| Formula | Symmetry | Case | Theory | Remark | Semilocal electron affinity [eV] | Semilocal ionisation energy [eV] | experiment |
|---|---|---|---|---|---|---|---|
| Pd3Nb2Se8(110) | Pbam | - | r²SCAN+rVV10 | - | 4.77 | 5.39 | - |
| SnLiRbF6(10-10) | P-31c | - | r²SCAN+rVV10 | - | 2.58 | 9.12 | - |
| In2Li2SiS6(010) | Cc | - | r²SCAN+rVV10 | - | 4.32 | 6.91 | - |
| Ba2CaTeO6 | Fm-3m | (100) surface | DFT-r2SCAN | from the mean of two faces 1.1 eV apart; about 1.4 eV less on a face of like energy | 0.77 | 5.07 | - |
| spinel CrFeZnO4(110) | Imma | - | r²SCAN+rVV10 | - | 4.27 | 4.90 | - |
| ScCoTe(110) | F-43m | - | r²SCAN+rVV10 | - | 2.62 | 3.67 | - |
| Cs4TlBr6 | P4/mnc | (101) surface | r²SCAN+rVV10 | the crystal distorts in a learned potential | 4.42 | 4.60 | - |
| KH2PO4 | P-1 | (010) surface | r²SCAN+rVV10 | - | 1.13 | 7.15 | - |
| Sn2SiSe6(011) | Ibam | - | r²SCAN+rVV10 | the crystal distorts in a learned potential | 4.68 | 6.01 | - |
| MgB2C2(010) | Pnnm | - | r²SCAN+rVV10 | - | 1.05 | 2.56 | - |
| Ca5Ge3O11(01-1) | P-1 | - | DFT-r2SCAN | - | 1.74 | 5.86 | - |
| PdNa2F4(001) | P2_1/c | - | r²SCAN+rVV10 | about 0.6 eV more on a face of like energy | 3.47 | 5.20 | - |
| WGd2O6(120) | P2_12_12_1 | - | r²SCAN+rVV10 | - | 3.25 | 7.04 | - |
| PbSb2O6-type strontium metaantimonate(0001) | P-31m | - | r²SCAN+rVV10 | about 2.6 eV more on a face of like energy | 1.50 | 5.23 | - |
| GdInO3 | P63cm | (11-20) surface | r²SCAN+rVV10 | - | 3.55 | 5.92 | - |
| NaCl-type strontium oxide(100) | - | - | r²SCAN+rVV10 | - | 0.24 | 3.99 | SrO (Fm-3m): electron affinity = 1 eV |